First-principles data

unmodified iridium (111), ordered monolayer of the carboxylic acid C7HF5O2 (R-COOH → RCOO* + ½ H2, R = pentafluorophenyl) by rev-vdW-DF2 (remark: this kind of calculation missed its lab check) -> packing density with the lowest energy per molecule (out of 2.62, 3.14 and 3.93) 3.93 molecules/nm²
bare rutile GeO2(110), ordered monolayer of the phosphonic acid C6H7O3P (R-PO(OH)2 → RPO3H* + H*, R = phenyl, H* on a surface anion) by optB88-vdW on rev-vdW-DF2 geometries (remark: this kind of calculation missed its lab check; sensitive to the slab's thickness; at one density or more, not every molecule is bonded to the surface; at one density or more, protons moved, so the layer isn't quite the equation's product; at one density or more, a proton has passed between the heads, so the equation gives their average form) -> packing density with the lowest energy per molecule (out of 2.8, 3.74 and 4.2) 2.80 molecules/nm²
bare Ni(111), ordered monolayer of the thiol C18H38S (R-SH → RS* + ½ H2, R = octadecyl) by rev-vdW-DF2 (remark: this kind of calculation missed its lab check) -> packing density with the lowest energy per molecule (out of 3.85, 4.81 and 5.5) 5.50 molecules/nm²
bare NiAl(110), ordered monolayer of the phosphonic acid C10H6F17O3P (R-PO(OH)2 → RPO3* + H2, R = 1H,1H,2H,2H-perfluorodecyl) by BEEF-vdW on rev-vdW-DF2 geometries (remark: this kind of calculation missed its lab check) -> packing density with the lowest energy per molecule (out of 2.47, 2.89 and 3.46) 3.46 molecules/nm²